DFT results

| crystal | space group | system | method | remark | result |
|---|---|---|---|---|---|
| cubic Heusler Mn3Ge | Fm-3m | - | r2SCAN | doubtful | cell volume per atom 14.0 Å³ per atom |
| SrPbNb2O6 | P4/mmm | Bi substitutional on Pb, 1 in 4 | RPBE | - | mean density of states in a window of roughly ±0.4 eV centred on E_F 0.397 states/eV per atom |
| Na3LiInVO6 | P1 | - | PET-OMAD-S+D3(BJ) (machine-learned potential) | - | bulk modulus 46 GPa |
| 3C-SiC | - | neutral interstitial He, 54-atom cell, Si-rich | LDA | doubtful: it includes the strain energy of another functional's geometry | defect formation enthalpy ΔH_f 2.51 eV |
| ordered In0.6Ga0.4P0.6As0.4(100) | Imm2 | 4.1 Å film | RPBE | doubtful: it includes the strain energy of another functional's geometry | γ_surf 0.36 J m-2 |
| Bi3SbTe6 | - | free-standing 2D crystal | LDA | - | ionization potential (IP) 5.39 eV |
| TiTaSi4 | F222 | vanadium substitutional on Ti, 1 in 6 | PBE | - | substitution energy E_sub 0.66 eV |
| ordered LiCl0.5I0.5(11-20) | R-3m | 8.0 Å film | HSE06 | - | ionization potential (IP) 6.72 eV |
| ordered CdS0.6Se0.2Te0.2(11-20) | R3m | 6.4 Å film | PET-OMat-S (machine-learned potential) | - | γ_surf 0.28 J m-2 |
| Ge4H | - | free-standing 2D crystal, with F for the outermost H | LAK | - | ionization potential (IP) 7.39 eV |
| In4Ga3AlN8 | P3m1 | neutral In-on-Ga antisite (site 3 of 3), 48-atom cell | PBEsol | - | calculated E_LUMO − E_HOMO 0.000 eV |
| Pb4SnTe5 | R-3m | In substitutional on Pb (site 2 of 2), 8.33% In | r2SCAN | - | unit-cell edge length a 4.586 Å; unit-cell edge length c 56.16 Å; mean distance between the dopant and its 6 nearest neighbours 3.188 Å; volume change per atom -0.932 % |